Computed values

Q: What does rev-vdW-DF2//r2SCAN+rVV10 give for initially bare Ir(100), after adsorbing 13.6 F per nm² (1.18 nm² cell) (remark: r2SCAN+rVV10 missed its lab check on level shifts)?
A: The work function is 8.07 eV and the change in work function from the unmodified surface is 2.27 eV.

Q: What does PBEsol on rescaled r2SCAN geometries give for a freestanding [100]-oriented nanowire, 0.96 nm in diameter, of Mo3Si (Pm-3n) (modeled as a periodic Mo18Si6 cell of 24 atoms) (remark: this method missed its lab check on elements' work functions)?
A: The work function is 4.35 eV.

Q: What does rev-vdW-DF2 give for NH2-covered Si/Ti-terminated Ti5Si3(0001) (A = 1.44 nm²) (remark: the surface itself rearranges; the program warned about an electronic state)?
A: The work function (12.5 per nm²) is 2.54 eV and the mean Bader charge per adsorbate (12.5 per nm²) is -0.72 e.

Task: estimate the RPBE on rescaled PBEsol geometries result for a freestanding [111]-oriented nanowire, 1.47 nm in diameter, of AlCo (Pm-3m) (modeled as a periodic Al37Co37 cell of 74 atoms) (remark: this method missed its lab check on elements' work functions).
Answer: work function 4.55 eV

Q: What does PBEsol on rescaled r2SCAN geometries give for a freestanding 1.84 nm thick membrane with (10-10) surface orientation, made of Al3Cu2 (P-3m1) (atomic layers: 16, termination: Al on both faces) (remark: this method missed its lab check on elements' work functions)?
A: The work function is 4.33 eV.

Task: estimate the rev-vdW-DF2//r2SCAN+rVV10 result for the clean Ru(0001) surface after uptake of 1.3 I atoms/nm² (cell area 0.76 nm²) (remark: r2SCAN+rVV10 missed its lab check on level shifts).
Answer: work function 4.81 eV and change in work function from the unmodified surface -0.42 eV

Task: estimate the RPBE on rescaled r2SCAN geometries result for a freestanding 1.17 nm thick membrane with (10-10) surface orientation, made of Al3Pt2 (P-3m1) (atomic layers: 10, termination: Al on both faces) (remark: this method missed its lab check on elements' work functions).
Answer: work function 3.77 eV

Task: estimate the r2SCAN meta-GGA result for a freestanding 0.73 nm thick membrane with (100) surface orientation, made of AlPt (P213) (6 atomic layers, both surfaces ending in Al/Pt, truncated 0.92 Å above the next Al/Pt layer, ordered top-side Cl adsorbate layer, 4.2 × 10¹⁴ atoms/cm²) (remark: this method missed its lab check on elements' work functions).
Answer: work function (mean of the top and bottom faces) 5.15 eV

Q: What does rev-vdW-DF2 give for NH3-covered Al/Ru-terminated RuAl(110) (A = 1.01 nm²)?
A: The work function (1.0 per nm²) is 4.06 eV, the mean Bader charge per adsorbate (1.0 per nm²) is 0.12 e, the work function (2.0 per nm²) is 3.36 eV, the mean Bader charge per adsorbate (2.0 per nm²) is 0.10 e, the work function (3.0 per nm²) is 2.87 eV and the mean Bader charge per adsorbate (3.0 per nm²) is 0.07 e.

Q: What does rev-vdW-DF2 give for an adlayer of CH3 on Al/Cu-terminated η2-CuAl(001) (axes b < c < a) (1.23 nm² cell) (remark: the surface itself rearranges; at best metastable in rev-vdW-DF2; may be far too high, as forms that rebuild the surface were set aside)?
A: The work function (10.6 per nm²) is 4.55 eV and the mean Bader charge per adsorbate (10.6 per nm²) is -0.62 e.

Q: What does RPBE on rescaled r2SCAN geometries give for a free-standing 4.71 nm thick (010) film of ZrSi2 (Cmcm) (31 atomic layers, both faces Si-terminated and cut 2.14 Å above the next Zr layer) (remark: this method missed its lab check on elements' work functions)?
A: The work function is 5.17 eV.

Task: estimate the rev-vdW-DF2//r2SCAN+rVV10 result for the clean W(100) surface after uptake of 2.5 F atoms/nm² (cell area 0.80 nm²) (remark: r2SCAN+rVV10 missed its lab check on level shifts; r2SCAN+rVV10's magnetism here may be an artefact).
Answer: work function 5.01 eV and change in work function from the unmodified surface 0.44 eV

Task: estimate the r2SCAN+rVV10 result for bare ZrN(100) following fluorine adsorption, 1.2 × 10¹⁴ cm⁻² F added (cell area 0.84 nm²).
Answer: work function 3.00 eV and change in work function from the unmodified surface 0.71 eV

Task: estimate the PBEsol on rescaled r2SCAN geometries result for a freestanding 3.07 nm thick membrane with (100) surface orientation, made of CoSi (P213) (56 atomic planes, top and bottom Co/Si-terminated and truncated 1.32 Å above the next Co/Si plane) (remark: this method missed its lab check on elements' work functions).
Answer: work function 4.75 eV

Task: estimate the rev-vdW-DF2 result for CH adsorbed on the θ-phase CuAl2 (101) surface, Al/Cu-terminated (A = 1.41 nm²) (remark: the surface itself rearranges; may be far too high, as forms that rebuild the surface were set aside).
Answer: work function (8.5 per nm²) 4.11 eV, mean Bader charge per adsorbate (8.5 per nm²) -1.92 e, work function (9.2 per nm²) 3.94 eV and mean Bader charge per adsorbate (9.2 per nm²) -1.90 e

Task: estimate the r2SCAN on rescaled PBEsol geometries result for a freestanding [100]-oriented nanowire, 1 nm in diameter, of Co (Fm-3m) (26 atoms per period) (remark: this method missed its lab check on elements' work functions).
Answer: work function 4.04 eV